Q: What does r2SCAN molecular dynamics give for the recoil ejection of GeCl from the surface of HCl/Ge(100) at a coverage of 0.8 HCl per nm² (starting from the clean p(2×2) buckled-dimer surface) (single 6.716 eV recoil event, entire GeCl fragment knocked perpendicularly away from the surface, initially held by 3 Ge–Ge bonds with its Ge atom 2.04 Å lower than the highest atom, lateral cell area 1.28 nm², 0 K)?
A: The local moment μ(GeCl) (within atomic spheres, t = 16.19 fs) is 0.00 μB, the local moment μ(GeCl) (within atomic spheres, t = 31.59 fs) is 0.00 μB, the local moment μ(GeCl) (within atomic spheres, t = 51.39 fs) is 0.00 μB, the local moment μ(GeCl) (within atomic spheres, t = 73.39 fs) is 0.06 μB, the local moment μ(GeCl) (within atomic spheres, t = 99.79 fs) is 0.00 μB and the local moment μ(GeCl) (within atomic spheres, t = 128.39 fs) is 0.00 μB.